DFT results

[TASK on r2SCAN geometries] AlP (F-43m) at a substitutional Si doping level of 7.6×10²⁰ cm⁻³ (P-site dopant fraction x = 3.12%), non-SOC calculation, ordered array of charge-neutral dopants, undoped r2SCAN cell parameters, dopant point group -43m (remark: not checked against measurements; another form is close in energy, and other methods may prefer it; its carriers are neither clearly free nor bound): shift of the conduction band minimum on doping, referenced to the host atomic cores = 0.027 eV, fraction of spectral weight preserved at the conduction band edge = 100 %, Si character of the CBM = 1.1 %, conduction band edge spin splitting (minority minus majority) = 0.007 eV